First-principles data

Crystal  Space group  Functional  Result  experiment
Sc2Os  I4/mmm  r2SCAN meta-GGA  density 7.67 g cm⁻³; cohesive energy E_c 5.83 eV atom⁻¹; density of states at the Fermi energy 0.31 per eV per atom  -
TlMo3S3  P6_3/m, No. 176  r2SCAN+rVV10  density 6.80 g cm⁻³; signed distance to the hull of all other phases (positive above) -25 meV atom⁻¹; cohesive energy E_c 4.90 eV atom⁻¹  -
alpha-V2O5  Pmmn  r2SCAN meta-GGA  density 3.39 g cm⁻³; cohesive energy E_c 5.83 eV atom⁻¹  density 3.4 g/cm³ (given as relative density), cohesive energy 5.68 eV per atom (atomization enthalpy at 298 K, from measured heats, thermochemical cycle)
TlLuTe2  R-3m, No. 166  r2SCAN+rVV10  density 7.99 g cm⁻³; signed distance to the hull of all other phases (positive above) -50 meV atom⁻¹; cohesive energy E_c 4.14 eV atom⁻¹  density 7.73 g/cm³ (α-NaFeO2 type, X-ray density)